{"formula": "zirconium(0001) [P63/mmc]/lead(II) oxide (100) [Pbcm] Schottky contact", "xc": "r²SCAN+rVV10 with HSE06 band edges", "remark": "this method failed a lab check: a barrier's change between two metals on one substrate", "Schottky barrier height for electrons [eV]": 0.363, "Schottky barrier height for holes [eV]": 2.54}
{"formula": "Mg3Ga2Se6", "sg": "R3", "xc": "derived from HSE06 and from an estimate of the branch point (r²SCAN)", "shifted branch point energy EBP above the conduction band edge [eV]": -0.80}
{"formula": "barium orthovanadate (01-15) [R-3m]/copper indium diselenide (103) [I-42d] heterostructure", "xc": "r²SCAN+rVV10 with HSE06 band edges", "valence band lineup (Ba3V2O8 measured from CuInSe2) [eV]": -3.50, "conduction band lineup (Ba3V2O8 measured from CuInSe2) [eV]": 1.10}
{"formula": "silver(111) [Fm-3m]/gallium phosphide (110) [F-43m] interface, fit 3", "xc": "r²SCAN+rVV10", "remark": "this method failed a lab check: work of separation", "W_sep [J/m²]": 1.23}
{"formula": "zinc chloride (100) [Pna21]/germanium selenide (100) [Pnma] interface", "xc": "r²SCAN+rVV10", "W_sep [J/m²]": 0.393, "shortest interatomic distance across the interface [Å]": 2.55, "interface dipole potential step ΔV [eV]": 1.68}
{"formula": "platinum silicide (100) [Pnma]/Cu2CdGeTe4(001) [I-42m] interface", "xc": "r²SCAN+rVV10", "remark": "this method failed a lab check: work of separation", "W_sep [J/m²]": 1.10}
{"formula": "CuPN2(100) [I-42d]/silicon nitride (10-10) [P63/m] interface", "xc": "r²SCAN+rVV10", "W_sep [J/m²]": 2.65, "shortest interatomic distance across the interface [Å]": 1.64, "interface dipole potential step ΔV [eV]": -0.0541}
{"formula": "cadmium selenide (10-10) [P63mc]/barium orthostannate (001) [I4/mmm] interface", "xc": "r²SCAN+rVV10", "W_sep [J/m²]": 0.574, "shortest interatomic distance across the interface [Å]": 2.22, "interface dipole potential step ΔV [eV]": 2.58}
{"formula": "Nb3Se4(10-10) [P63/m]/silver(110) [Fm-3m] interface", "xc": "r²SCAN+rVV10", "W_sep [J/m²]": 1.20, "shortest interatomic distance across the interface [Å]": 2.55, "contact potential difference (CPD) [eV]": -0.572}
{"formula": "magnesium aluminate (111) [Fd-3m]/osmium diantimonide (010) [Pnnm] heterostructure", "xc": "r²SCAN+rVV10 with HSE06 band edges", "valence band lineup (MgAl2O4 measured from OsSb2) [eV]": -3.13, "conduction band lineup (MgAl2O4 measured from OsSb2) [eV]": 3.25}
{"formula": "Fm-3m BaF2(110) on I4/mcm Ba3SiO5(112)", "xc": "r²SCAN+rVV10 with HSE06 band edges", "valence band lineup (BaF2 measured from Ba3SiO5) [eV]": -3.95, "conduction band lineup (BaF2 measured from Ba3SiO5) [eV]": -0.0505}
{"formula": "magnesium(0001) [P63/mmc]/magnesium tetraboride (001) [Pnma] interface", "xc": "r²SCAN+rVV10", "remark": "this method failed a lab check: work of separation", "W_sep [J/m²]": 2.03}
{"formula": "Mg2TeSe", "sg": "R3m", "xc": "HSE06 with spin-orbit coupling where it matters, at 300 K", "n-type DOS effective mass md* at the HSE06 level [m0]": 0.21}
{"formula": "copper(111) [Fm-3m]/yttrium orthosilicate (20-1) [C2/c] interface", "xc": "r²SCAN+rVV10", "remark": "this method failed a lab check: work of separation", "W_sep [J/m²]": 0.967}
{"formula": "platinum(111) [Fm-3m]/Ti3B4(001) [Immm] interface", "xc": "r²SCAN+rVV10", "W_sep [J/m²]": 4.95, "shortest interatomic distance across the interface [Å]": 2.35, "contact potential difference (CPD) [eV]": 2.05}
{"formula": "MnCoGa", "sg": "I4mm", "case": "(110) surface plane", "xc": "r²SCAN", "surface energy σ [J/m²]": 1.57}